First-principles data

| formula | space group | case | functional | remark | result |
|---|---|---|---|---|---|
| InOBr | Pmmn | sheet, 1 layer | r2SCAN+rVV10 | doubtful | hole conductivity effective mass (directional harmonic mean) 1.292 m_0 |
| InGa3Te4 | P3m1 | As substituting for Te (site 1 of 4), 25% As | PBEsol+D3(BJ) | doubtful | cell spin magnetic moment 0.000 μ_B; largest atomic spin magnetic moment 0.000 μ_B |
| HfSn3S4Se4 | Pm | 2D sheet, 1L nanosheet | HSE06@PBE | - | calculated bandgap 1.01 eV |
| Ag2Ta2S3Te3 | Amm2 | Cd at the Ag position (Cd_{Ag}), 1 of 6 replaced | PBE | - | electronic DOS in a window of about ±0.4 eV centered on the Fermi energy 0.213 states/eV per atom |